orthorhombic barium indium selenide (BaIn2Se4) (Fddd, No. 70) | HSEsol | high-frequency dielectric constant 5.68
cubic magnesium carbide (MgC) (Fm-3m, No. 225) | r²SCAN | total magnetic moment per atom 0.00 μB/atom